| formula | case | method | remark | E(pre-reaction complex) − E(empty glass) − E(free molecule) [eV] |
|---|---|---|---|---|
| Si52N56H16 supercell representing Si-rich amorphous SiN:H with 13 at% H | reaction Si-Si + H2 → Si-H + H-Si of one molecule with one Si-Si bond, for cleavage of one 2.6 Å bond chosen for its low TS energy, with attack on Si bound to 2 N and 2 Si, the leaving-group Si joined to 1 N and 3 Si at 109°, 112° and 126° to the cleaved bond | PBE0-D3(BJ) on r2SCAN+rVV10 geometries | not checked against measurements; the glass is a bond-switching model | -0.16 |
| glassy Si2N2O | reaction Si-N + HCl → Si-Cl + H-N of one molecule with one Si-N bond, attack on Si bonded to 1 O and 3 N, at one 1.73 Å bond chosen for a low-energy TS, the leaving N linking 3 Si with angles of 93° and 156° to that bond | rev-vdW-DF2 on r2SCAN+rVV10 geometries | not checked against measurements; a learned potential made the glass | 0.33 |